Calculated properties

Si on the Sc site at the Σ11 (113)[1-10] symmetric tilt grain boundary in L1_2 Al3Sc, most stable site, one solute atom per 1.11 nm² | r2SCAN | shortest Si-Al distance from the solute: 2.46 Å | shortest Si-Sc distance from the solute: 2.73 Å | Bader charge of the Si solute: -2.16 e | Voronoi volume of the Si solute: 16.9 Å³